Simulation summary

reaction Ti(N(CH3)2)2Cl2* → Ti(CH3NCH2)(N(CH3)2)Cl2* + H* on Al-terminated Al3Ti(110) precovered with 17.1 Al per nm², simulation cell of 1.4 nm² in the surface plane
functional: harmonic transition-state theory on r2SCAN+rVV10//rev-vdW-DF2
remark: the same calculation in rev-vdW-DF2 missed its lab check on clean surfaces' barriers; may be too fast, as any rise to the separated fragments isn't counted
log10 of the forward rate constant in s⁻¹ (200 °C): 1.9
log10 of the forward rate constant in s⁻¹ (300 °C): 3.8
log10 of the forward rate constant in s⁻¹ (400 °C): 5.1
log10 of the reaction probability per collision from the gas (300 °C): -8.2

a-In–Ga–Zn–O with cation ratio In:Ga:Zn = 2:1:3, Ga atom (bonded to 4 O; 2.98 Å from the defect) at interstitial H (charge -1; as H on metal; nearest metals Zn at 1.7 Å, Ga at 1.8 Å, In at 2.6 Å, Ga at 3.0 Å and Zn at 3.0 Å)
functional: r²SCAN
remark: such values missed their lab check; a learned potential made the glass; usually not the lowest form at this charge
quadrupole coupling C_Q of ⁷¹Ga: 13.9 MHz
field-gradient asymmetry η: 0.76

cubic La$_2$O$_3$, Pt interstitial, atoms exchanged with reservoirs of the pure elements
functional: HSE
remark: a lower state may be missing; the guest may have taken a host atom's site; a hybrid suits this metal reservoir poorly; not checked against measurements
formation energy with Fermi level at valence band top (charge -2): 10.23 eV

extra Ir atom in porous organosilicate glass (SiCOH) with two methyl groups to three Si, charge q = -1, E$_F$ − E$_{VBM}$ = E$_g$/2, mean of the per-cell minimum-energy sites
functional: DD-PBE0 on r2SCAN geometries
remark: not checked against measurements; the glass is a bond-switching model
solution energy (against a free Ir atom): 0.18 eV